{"formula": "Hf6CN2", "sg": "P-31m, no. 162", "case": "neutral interstitial carbon (C_i), 27 atoms per supercell", "xc": "r²SCAN+SOC", "density of states within about 0.4 eV of the Fermi level [states/eV per atom]": 0.500}
{"formula": "BeHg3S4(100) surface", "sg": "I-42m, no. 121", "case": "slab thickness = 14.0 Å", "xc": "WC", "electron affinity [eV]": 5.68}
{"formula": "Nb3Al2C(001) surface", "sg": "P4_132, no. 213", "case": "slab thickness = 3.5 Å", "xc": "DFT-HSE06", "calculated band gap [eV]": 0.00}
{"formula": "IrPt", "sg": "P4/nmm, no. 129", "case": "copper replacing iridium (CuIr), substitution level 1/16", "xc": "r²SCAN+SOC", "remark": "doubtful: the average over energy may be far from the value at the Fermi level itself, and can even change the other way", "density of states within about 0.4 eV of the Fermi level [states/eV per atom]": 1.053}